Computed values

With PET-MAD-S 1.6 (machine-learned potential), we obtain for YSc4GaN6 (Cmmm) (+1.6% biaxial strain in the (010) plane, other dimensions held) a strain energy of 7.705 meV/atom and an avg. in-plane stress (+ = tension) of 6.324 GPa.